First-principles data

Formula & Symmetry & System & Method & Result \\
\hline
VNbO$_{5}$ & Cm, #8 & (001)-plane biaxial strain: -3.6%, cell clamped out of plane & PET-MAD-S 1.6 (machine-learned potential) & energy relative to the unstrained cell 42.01 meV/atom; mean in-plane stress, positive in tension -15.05 GPa \\
Co$_{6}$HfGe$_{6}$ & P6/mmm, #191 & -2.4% [1$\bar{1}$00] uniaxial strain & SevenNet-l3i5 (machine-learned potential) & energy relative to the unstrained cell 4.016 meV/atom; uniaxial stress, positive in tension -4.100 GPa \\
NbYBa$_{2}$O$_{6}$ & Fm$\bar{3}$m, #225 & (111)-plane biaxial strain: +1%, cell clamped out of plane & RPBE & energy relative to the unstrained cell 2.404 meV/atom; mean in-plane stress, positive in tension 2.717 GPa \\
In$_{8}$IrLa$_{2}$ & P4/mmm, #123 & +2.4% (001) biaxial strain & CHGNet 0.3.0 (machine-learned potential) & energy relative to the unstrained cell 2.616 meV/atom; mean in-plane stress, positive in tension 0.713 GPa \\